Calculated properties

[PBE+D3(BJ)] monoclinic HfPtS2Se2 (Pm), shear strain of +4.5% between the [010] and [100] directions: energy relative to the unstrained cell = 1.951 meV/atom, shear stress = 0.650 GPa
[r²SCAN] AgO (P42/mmc), +1.5% biaxial strain in the (001) plane, other dimensions held: lowest optical phonon at the zone centre (negative if imaginary) = 118.3 cm⁻¹
[GGA-PBE] orthorhombic MnHg2Ga2 (Fmmm) (remark: not the ground state): magnetic moment = 0.2 μB/atom
[GGA-PBEsol] monoclinic MgCdZn4O6 (P2/m), +0.8% isotropic strain within the (001) plane (remark: doubtful): hole mass (harmonic mean over directions) = 0.716 m_e
[GGA-PBEsol] CdCoO2 (R-3m), +3.6% biaxial strain in the (0001) plane (remark: doubtful: the average over energy may be far from the value at the Fermi level itself, and can even change the other way): density of states within about 0.2 eV of the Fermi level = 1.131 states/eV per atom
[GGA-PBE] monoclinic Ta3Nb4N7 (C2/m): density of states within about 0.4 eV of the Fermi level = 0.408 states/eV per atom
[GGA-PBE] monoclinic NaCrO2 (C2/m), +3% uniaxial strain parallel to [001]: magnetic moment = 0.0 μB/atom
[GGA-PBEsol] NiCl2, sheet: lowest optical phonon at the zone centre (negative if imaginary) = 173.8 cm⁻¹